CuAl₃ (space group P2₁/m) by r2SCAN meta-GGA => resistivity at 300 K 6 μΩ cm
La₃SnO (space group Pm3̄m) by GGA-PBEsol => resistivity at 300 K 32 μΩ cm